Calculated properties

BaPdAg2Ga4 (R-3m), Li substituting for Pd, 1 in 4 / r2SCAN meta-GGA / cell parameter a 4.414 Å / c-axis lattice parameter 29.72 Å / average of the 8 shortest interatomic distances from the doping site 2.870 Å / atomic volume change ΔΩ/Ω0 0.890 %
Pd8AuSn2 (P-1) / r2SCAN meta-GGA / cell parameter a 4.110 Å / lattice constant b 6.487 Å / c-axis lattice parameter 7.358 Å